Simulation summary

At the r²SCAN level, diffusion of Ar along the fcc Rh Σ5 (310)[001] symmetric tilt GB (remark: this method missed its lab check) shows a relative stability of substitutional Ar (energy above the lowest-energy Ar state there) of 0.00 eV, a ΔE(Ar_Rh–V_Rh) vs. the lowest-energy Ar configuration there of 0.03 eV and a ΔE_int for Ar (interstitial or interstitialcy, relative to the most stable Ar state there) of 0.91 eV.